r2SCAN+rVV10 gives Cs₅Re₃S₇ (cesium rhenium sulfide) in Cm a mean Cs Bader volume of 37.2 Å^3, a mean Re Bader volume of 13.3 Å^3 and a mean S Bader volume of 30.0 Å^3. r2SCAN+rVV10 predicts that Rb₅Cr₂S₆ (rubidium chromium sulfide) in C2/c has a mean Rb Bader volume of 29.6 Å^3, a mean Cr Bader volume of 11.4 Å^3 and a mean S Bader volume of 37.9 Å^3. r2SCAN meta-GGA predicts that LaYAl in P-6m2 has a mean La Bader volume of 28.0 Å^3, a mean Y Bader volume of 20.3 Å^3 and a mean Al Bader volume of 37.9 Å^3. r2SCAN meta-GGA gives CaMnIrP₂ (calcium manganese iridium phosphide) in I-4m2 a mean Ca Bader volume of 12.4 Å^3, a mean Mn Bader volume of 11.2 Å^3, a mean Ir Bader volume of 20.4 Å^3 and a mean P Bader volume of 17.8 Å^3. r2SCAN+rVV10 gives NaCdSbTe₃ in P2₁/m a mean Na Bader volume of 11.2 Å^3, a mean Cd Bader volume of 22.0 Å^3, a mean Sb Bader volume of 25.5 Å^3 and a mean Te Bader volume of 45.2 Å^3. r2SCAN meta-GGA predicts that SrMg2In2 in P4/nmm has a mean Sr Bader volume of 22.8 Å^3, a mean Mg Bader volume of 10.2 Å^3 and a mean In Bader volume of 48.6 Å^3. r2SCAN+rVV10 gives LaAuSe₂ (lanthanum gold selenide) in Pbcm a mean La Bader volume of 21.2 Å^3, a mean Au Bader volume of 23.4 Å^3 and a mean Se Bader volume of 27.1 Å^3. r2SCAN meta-GGA predicts that the Sr-Pd-Au-Al compound SrPdAuAl₂ in P4/nmm has a mean Sr Bader volume of 18.5 Å^3, a mean Pd Bader volume of 33.6 Å^3, a mean Au Bader volume of 29.5 Å^3 and a mean Al Bader volume of 11.1 Å^3.